Computed values

Within hybrid DFT (HSE06), Cu2 Ni1 (space group #139) (-2.4% axial strain in the [110] direction) is found to have a computed band gap Eg of 0.00 eV.
HgZn4Te5 (space group I-4m2) was studied in WC, where its computed band gap Eg equals 0.51 eV.